Computed values

Ge–Ge bond cleavage by water in the Ge cluster model Ge(OH)F2-GeH3 in the aqueous phase, associative pathway in pure water, 3 extra explicit H2O by LC-ωPBE-D3(BJ)/SMD//B3LYP-D4 (remark: this method missed its lab check; the change with temperature is unreliable; ωB97M-V's barriers for Ge and SiGe are far above those from measured etch rates) -> log10 of the reaction rate per bond in 1/s from the Eyring equation for pure water at 80 °C -16.7, log10 of the reaction rate per bond in 1/s from the Eyring equation for pure water at 160 °C -12.9
H2O2-mediated Zr–O bond scission in the ZrO2 model cluster ZrF3-OZr(OH)3 in water without cleavage of the etchant's O–O bond, 3 additional explicit water molecules, 1 M etchant, pathway in which the metal first binds the incoming group by LC-ωPBE-D3(BJ)/SMD//B3LYP-D4 (remark: this method missed its lab check; the change with temperature is unreliable; the metal has fewer neighbors than in many solids, so may react far more easily than its film; the metal may hold too few waters; ωB97M-V's barriers on metals are below measured ones; forms with a further bridge, which can be much lower, were left out) -> log10 of the Eyring rate constant per bond (s⁻¹) at 80 °C and 1 M etchant 4.7
H3O⁺-assisted cleavage of the Si–O bond by HF in water for the SiH2(GeH3)-OH cluster model of SiGe, 3 additional explicit water molecules, 1 M preassociated etchant, associative pathway by LC-ωPBE-D3(BJ)/SMD//B3LYP-D4 (remark: this method missed its lab check; the change with temperature is unreliable) -> log10(k_Eyring/s⁻¹) per bond at 80 °C with 1 mol/L pre-associated etchant 4.7
the aqueous cleavage of the Si-O bond of Si(OSiH3)(OH)2-OSiH3 (a cluster model of SiO2) by OH⁻, no further explicit waters, etchant at 1 mol/L, associative path by DLPNO-CCSD(T)/CBS//B3LYP-D4 plus ωB97M-V/SMD solvation (remark: this method missed its lab check; the change with temperature is unreliable; with so few waters the barrier may be far off) -> log10 of the Eyring rate constant per bond (s⁻¹) at 80 °C and 1 M etchant 3.7
Si-H bond breaking of SiH(CH3)2-H, modeling H-rich SiC or SiCO, by HF2⁻ in aqueous medium, adduct-free direct pathway, 1 M etchant, 3 added explicit waters by DLPNO-CCSD(T)/CBS//B3LYP-D4 plus ωB97M-V/SMD solvation (remark: this method missed its lab check; the change with temperature is unreliable) -> log10 of the Eyring rate constant per bond (s⁻¹) at 80 °C and 1 M etchant -1.5
Ge(GeH3)3-GeH3 as a germanium cluster model, Ge-Ge bond oxidized by H2O2(aq) with HF(aq), 3 extra explicit H2O, preassociated etchant at 1 mol/L, concerted oxidation by LC-ωPBE-D3(BJ)/SMD//B3LYP-D4 (remark: this method missed its lab check; the change with temperature is unreliable; B3LYP-D4 and ωB97M-V disagree, so the saddle may be misplaced; ωB97M-V's barriers for Ge and SiGe are far above those from measured etch rates) -> log10(k_Eyring/s⁻¹) per bond at 80 °C with 1 mol/L pre-associated etchant -17.1
acid hydrolysis reaction of Si(OH)3-OAl(OH)2(H2O) with H3O⁺ (aqueous Si–O cleavage, Al silicate cluster model), 3 additional explicit water molecules, 1 M etchant, associative mechanism by ωB97M-V/C-PCM//B3LYP-D4 (remark: this method missed its lab check; the change with temperature is unreliable; the metal has fewer neighbors than in many solids, so may react far more easily than its film; the metal may hold too few waters; forms with a further bridge, which can be much lower, were left out) -> log10 of the Eyring rate constant per bond (s⁻¹) at 80 °C and 1 M etchant 0.7, log10 of the Eyring rate constant per bond (s⁻¹) at 160 °C and 1 M etchant 2.7
aqueous cleavage of the Ge-Ge bond of GeH2-Ge on an edge of a ten-atom cage cut from germanium and capped with H, as on a (100) face (a cluster model of germanium) by OH⁻, adduct-free direct pathway, 1 M etchant, 3 added explicit waters by ωB97M-V/C-PCM//B3LYP-D4 (remark: this method missed its lab check; the change with temperature is unreliable; ωB97M-V's barriers for Ge and SiGe are far above those from measured etch rates) -> log10 of the Eyring rate constant per bond (s⁻¹) at 80 °C and 1 M etchant -4.3
the aqueous cleavage of the Si-Si bond of SiH2(SiH3)-SiH3 (a cluster model of silicon) by HF2⁻, 4 further explicit waters, etchant at 1 mol/L, associative path by ωB97M-V/C-PCM//B3LYP-D4 (remark: this method missed its lab check; the change with temperature is unreliable) -> log10 of the Eyring rate constant per bond (s⁻¹) at 80 °C and 1 M etchant -4.6
aqueous cleavage of the Si-N bond of SiCl(OH)2-NHSiH3 (a cluster model of nitride with leftover Cl) by OH⁻ with N(CH3)4⁺, 3 additional explicit water molecules, 1 M preassociated etchant, associative pathway by ωB97M-V/C-PCM//B3LYP-D4 (remark: this method missed its lab check; the change with temperature is unreliable; ωB97M-V's Si-N barriers are far below those from measured etch rates) -> log10(k_Eyring/s⁻¹) per bond at 80 °C with 1 mol/L pre-associated etchant 1.6
HO2⁻ oxidation of the germanium–hydrogen bond of Ge(GeH3)2(OH)-H, a cluster representing germanium, in aqueous medium, oxidation in a single elementary step, 1 molar etchant, 3 more waters included explicitly by r²SCAN-D4/SMD//B3LYP-D4 (remark: this method missed its lab check; the change with temperature is unreliable; another saddle is lower in this method; ωB97M-V's barriers for Ge and SiGe are far above those from measured etch rates) -> log10 of the Eyring rate constant per bond (s⁻¹) at 80 °C and 1 M etchant 1.0
Si-O bond breaking by HF2⁻ in the water-solvated Si(CH3)(OH)2-OSiH3 cluster model of a low-permittivity organosilicate, no further explicit waters, etchant at 1 mol/L, associative path by DLPNO-CCSD(T)/CBS//B3LYP-D4 plus ωB97M-V/SMD solvation (remark: this method missed its lab check; the change with temperature is unreliable; with so few waters the barrier may be far off) -> log10 of the Eyring rate constant per bond (s⁻¹) at 80 °C and 1 M etchant 6.2